1. Tl3InP2Bi2 in C2, #5: HSE06 hybrid DFT energy of mixing ΔE_mix (reference states: In2PBi and Tl2PBi, both in space group I-42d) 2.349 meV per atom